DFT results

| formula | space group | system | functional | remark | result |
|---|---|---|---|---|---|
| wurtzite GaN | P63mc | B on Ga's site next to a vacancy of Ga, charge 0, spin 3/2, about C1 symmetry | DD-PBE0 on HSE06 geometries | - | total spin population on the B atoms -0.01 electrons; total spin population on the Ga atoms -0.02 electrons; total spin population on the N atoms 3.03 electrons |
| rutile SnO₂ | - | Ta–Al complex (Ta(Sn)–Al(Sn)), charge 0, atom: Al with 6 O at 1.91 to 2.08 Å, part of the defect | PBEsol ΔSCF on r2SCAN geometries | such values missed their lab check, which had only other elements | ΔEB(Al 2p) relative to Al_Sn (q = -1) 0.70 eV |
| amorphous In-Ga-Zn-O (In:Ga:Zn = 10:1:1) | - | In atom (bonded to 4 O at 2.04 to 2.17 Å), pristine, quenched model 2 | HSE06 on r2SCAN geometries | such values missed their lab check, which had only other elements; a learned potential made the glass | indium-115 quadrupolar coupling C_Q 274 MHz |
| gaseous TiEtCl⁻ | - | quartet, rearranged, anion of: chloro(ethyl)titanium | ωB97X-D3(BJ) | a ground state's spin is unsure | zero-point energy 1.709 eV |
| tetragonal P42/nmc phase of Hf₀.₅Zr₀.₅O₂ with La (3.12% of cation sites) and Ga (3.12% of cation sites), charge-balanced by vacancies on 1.56% of the O sublattice | - | unstressed, disorder represented by a single Hf₁₅Zr₁₅LaGaO₆₃ quasirandom cell | DFT-HSE06 | not checked against measurements; the tetragonal cell is distorted, and is tetragonal only on average | smallest of the three pseudocubic lattice parameters 5.085 Å; intermediate axis length of the pseudocubic unit cell 5.099 Å; largest pseudocubic lattice parameter 5.208 Å |
| clean (001)-oriented monoclinic WO₃ surface | - | surface O atom (bonded to 2 W; 2.2 Å below the surface's top heavy atom; one of 8 alike) | r2SCAN on r2SCAN+rVV10 geometries | - | Q_Bader of O (ground state) -1.09 e; q_Bader(O) with the core hole (hole charge included) -0.70 e; initial-state O 1s CLS range over like atoms (max − min) 0.07 eV |
| cleavage of the IrBr–O bond in gas-phase IrOBr | - | - | CCSD(T)//ωB97X-D3(BJ) | not checked against measurements; some of this molecule's thresholds have a large triples correction; spin-contaminated | bond cleavage energy at 0 K 5.34 eV |
| bilayer-stepped 4H-SiC(0001̄), otherwise H-saturated | - | reaction N2(g) → N2* (addition to dangling bonds; one N atom bonds to each site) at an atom of a step's edge and a top atom bonded to it (bare Si and bare C), surface cell area 2.62 nm² | r2SCAN+rVV10 | not checked against measurements | pre-reaction adsorption energy, negative when bound -0.17 eV; E_rxn (product vs. separated reactants) 0.85 eV |
| a-SiO₂ (4.1 OH/nm²) | - | Ru atom (in a molecule with no bond to the surface; bonded to 10 C) of intact adsorbed (2,4-dimethylpentadienyl)(ethylcyclopentadienyl)ruthenium, coverage 0.69 × 10¹⁴ cm⁻² | r2SCAN ΔSCF on r2SCAN+rVV10 geometries | not checked against measurements; one small patch, and a learned potential made the glass; the surface is metastable, as it has a lower form; less sure for a transition metal in a compound | core-level Ru 3d5/2 binding-energy shift (relative to Ru bonded to 10 C in gaseous Ru(EtCp)(dmpd)) 0.26 eV; initial-state part of the Ru 3d5/2 shift (relative to Ru bonded to 10 C in gaseous Ru(EtCp)(dmpd)) 0.87 eV; final-state (screening) part of the Ru 3d5/2 shift (relative to Ru bonded to 10 C in gaseous Ru(EtCp)(dmpd)) -0.61 eV |
| one added water molecule (whole or as two hydroxyls) in amorphous In-Ga oxide (In:Ga = 3:1) | - | Fermi level at the conduction band minimum, against water vapour | HSE06 (relaxed in HSE06) | a learned potential made the glass; not checked against measurements, and a related check on crystals missed; without dispersion | standard deviation over sites beside voids of the formation energy (charge 0, as two hydroxyls) 0.33 eV; standard deviation over sites beside voids of the formation energy (charge 0, as a whole molecule) 0.25 eV |
| gas-phase ion-pair dissociation e⁻ + HfF₃(NH₃) → HfF₂(NH₃)⁺ + F⁻ + e⁻ | - | - | PBE0-D3(BJ)//ωB97X-D3(BJ) | not checked against measurements | reaction threshold energy from thermochemistry at 0 K 9.30 eV |
| the intermediate in the aqueous cleavage of the Si-H bond of SiH(SiH3)2-H (a cluster model of silicon) by water | - | 3 further explicit waters, in pure water, associative path; at this point: adduct | ωB97M-V/SMD//B3LYP-D4 | - | Si-H Wiberg bond order (bond to the leaving group) 0.91; IAO charge on the central Si atom 0.37 e; q_IAO(leaving H) -0.16 e; Si-O WBO (newly formed bond) 0.31 |